Simulation summary

interface between crystalline Ir3Zr and amorphous zirconia, with 7 interfacial O atoms per nm²; r2SCAN (remark: a learned potential made the glass); vacuum work function of the separated metal slab: 4.818 eV; rigid work of separation: 4.221 J m-2
interface between largely disordered AuCa and amorphous hafnium silicate, with 2 interfacial O atoms per nm²; r2SCAN (remark: a learned potential made the glass); vacuum work function of the separated metal slab: 2.785 eV; rigid work of separation: 2.446 J m-2
interface between crystalline NbAlC2 and amorphous hafnium oxide; r2SCAN (remark: a learned potential made the glass); vacuum work function of the separated metal slab: 4.321 eV; rigid work of separation: 2.833 J m-2
interface between crystalline Hf3TaN4 and amorphous hafnium oxide, with 2 interfacial O atoms per nm²; r2SCAN (remark: a learned potential made the glass); vacuum work function of the separated metal slab: 4.871 eV; rigid work of separation: 4.458 J m-2
largely disordered Be3Hf on amorphous Al2O3 with 7 O/nm² between them; r2SCAN (remark: a learned potential made the glass); vacuum work function of the separated metal slab: 3.985 eV
interface between largely disordered Rh3Zr and amorphous zirconia, with 7 interfacial O atoms per nm²; r2SCAN (remark: a learned potential made the glass); vacuum work function of the separated metal slab: 4.760 eV
interface between crystalline Mo3AlC4 and amorphous zirconia, with 7 interfacial O atoms per nm²; r2SCAN (remark: a learned potential made the glass); vacuum work function of the separated metal slab: 5.398 eV
crystalline Ru3Ta on amorphous ZrO2 with 2 O/nm² between them; r2SCAN (remark: a learned potential made the glass); vacuum work function of the separated metal slab: 4.995 eV; rigid work of separation: 2.729 J m-2
crystalline NbV on amorphous Al2O3 with 4.5 O/nm² between them; r2SCAN (remark: a learned potential made the glass); vacuum work function of the separated metal slab: 4.598 eV; rigid work of separation: 2.662 J m-2
interface between largely disordered PbRu and amorphous zirconia, with 2 interfacial O atoms per nm²; r2SCAN (remark: a learned potential made the glass); vacuum work function of the separated metal slab: 4.536 eV; rigid work of separation: 1.456 J m-2
interface between GaW and amorphous zirconia; r2SCAN (remark: a learned potential made the glass); vacuum work function of the separated metal slab: 4.427 eV; rigid work of separation: 0.957 J m-2
crystalline NbRe on amorphous HfO2 with 4.5 O/nm² between them; r2SCAN (remark: a learned potential made the glass); vacuum work function of the separated metal slab: 4.898 eV; rigid work of separation: 2.968 J m-2
interface between largely disordered IrSr and amorphous alumina, with 7 interfacial O atoms per nm²; r2SCAN (remark: a learned potential made the glass); vacuum work function of the separated metal slab: 2.669 eV
Cr on amorphous ZrO2; r2SCAN (remark: a learned potential made the glass); vacuum work function of the separated metal slab: 4.088 eV; rigid work of separation: 3.356 J m-2
crystalline NbAlC2 on amorphous Al2O3 with 4.5 O/nm² between them; r2SCAN (remark: a learned potential made the glass); vacuum work function of the separated metal slab: 5.009 eV
largely disordered Ca on amorphous HfO2 with 4.5 O/nm² between them; r2SCAN (remark: a learned potential made the glass); vacuum work function of the separated metal slab: 3.283 eV
interface between crystalline W3Nb and amorphous hafnium oxide; r2SCAN (remark: a learned potential made the glass); vacuum work function of the separated metal slab: 4.683 eV; rigid work of separation: 3.118 J m-2
crystalline YZrN2 on amorphous Al2O3 with 2 O/nm² between them; r2SCAN (remark: a learned potential made the glass); vacuum work function of the separated metal slab: 4.267 eV; rigid work of separation: 3.619 J m-2
interface between Pd3Y and amorphous hafnium oxide; r2SCAN (remark: a learned potential made the glass); vacuum work function of the separated metal slab: 3.315 eV; rigid work of separation: 2.667 J m-2
interface between crystalline IrMo and amorphous alumina, with 7 interfacial O atoms per nm²; r2SCAN (remark: a learned potential made the glass); vacuum work function of the separated metal slab: 5.867 eV; rigid work of separation: 1.887 J m-2
interface between Tc3Pt and amorphous zirconia; r2SCAN (remark: a learned potential made the glass); vacuum work function of the separated metal slab: 4.451 eV; rigid work of separation: 2.481 J m-2
crystalline W3HfC4 on amorphous HfO2 with 7 O/nm² between them; r2SCAN (remark: a learned potential made the glass); vacuum work function of the separated metal slab: 5.212 eV
interface between crystalline V3TiN4 and amorphous hafnium oxide, with 7 interfacial O atoms per nm²; r2SCAN (remark: a learned potential made the glass); vacuum work function of the separated metal slab: 5.677 eV
interface between scandium and amorphous zirconia; r2SCAN (remark: a learned potential made the glass); vacuum work function of the separated metal slab: 3.192 eV; rigid work of separation: 5.101 J m-2